CaCdOS (Pmm2) | r2SCAN+D4 (remark: doubtful: it includes the strain energy of another functional's geometry) | energy of mixing from Ca2OS and Cd2OS in the Pmmn structure: -11.96 meV/atom
Ca$_{3}$CdO$_{2}$S$_{2}$ (Pmm2) | r2SCAN+D4 (remark: doubtful: it includes the strain energy of another functional's geometry) | energy of mixing from Ca2OS and Cd2OS in the Pmmn structure: -16.00 meV/atom